Computed values

At the r²SCAN ΔSCF on r²SCAN+rVV10 geometries level, a C atom (in a molecule with no bond to the surface; bonded to 2 H, N and C; one of 4 alike) of intact adsorbed SiH2(NEt2)2 on amorphous SiO2 with 4.1 Si-CH3 per nm² (coverage 0.69 per nm²) (remark: not checked against measurements; one small patch, and a learned potential made the glass) shows a core-level C 1s binding-energy shift (relative to C bonded to 2 H, N and C in gaseous SiH2(NEt2)2) of -1.12 eV, an initial-state part of the C 1s shift (relative to C bonded to 2 H, N and C in gaseous SiH2(NEt2)2) of -0.26 eV and a final-state (screening) part of the C 1s shift (relative to C bonded to 2 H, N and C in gaseous SiH2(NEt2)2) of -0.86 eV.